Computed values

According to rev-vdW-DF2, the reaction Ru(C6H6)(tmm)* → Ru(CH2C(CH)CH2)(C6H6)* + H* on Ru(0001) precovered with 7.5 NH per nm² (1.59 nm² cell, tmm: trimethylenemethane) (remark: this method missed its lab check on clean surfaces' barriers; the layer has a lower arrangement that the search missed; any barrier to entering the layer is left out) has an apparent activation barrier, referenced to the gas-phase reactant of -0.14 eV.
At the r2SCAN+rVV10//rev-vdW-DF2 level, the reaction MoH2(EtCp)2* → MoH2(cyclo[C(CHCH3)CHCHCHCH])(EtCp)* + H* on Mo(110) precovered with 9.1 H per nm² (supercell area of 1.75 nm²) (remark: the same calculation in rev-vdW-DF2 missed its lab check on clean surfaces' barriers) shows an apparent activation barrier, referenced to the gas-phase reactant of -4.21 eV and a transition-state destabilization relative to the clean surface, both energies referenced to the gas (positive = less stable) of 0.71 eV.